Computed values

AuZn3 (space group Pm-3m, cubic), on the lattice of AuCu3 / PW91 / density of states within about 0.2 eV of the Fermi level 0.209 states/eV per atom / shear modulus (Hill average) 45.71 GPa / Young's modulus (Hill average) 127.2 GPa / elastic constant C11 236.5 GPa / elastic constant C12 173.8 GPa / elastic constant C44 58.87 GPa